Calculated properties

We ran r2SCAN on cobalt incorporated on the palladium sublattice (Co$_{\mathrm{Pd}}$) (next to 2 Al, 7 Pd and 4 Sc) in AlPd$_{5}$Sc$_{2}$ [Pbam] (substituted fraction x = 1/20) and found that its substitution energy E$_{sub}$ is 1.27 eV.
We ran PBEsol on manganese incorporated on the cobalt sublattice (Mn$_{\mathrm{Co}}$) (next to 9 Co, 1 Fe and 2 Ni) in Ni$_{2}$Co$_{7}$Fe [P$\bar{1}$] (substituted fraction x = 1/21) and found that its substitution energy E$_{sub}$ is 0.35 eV.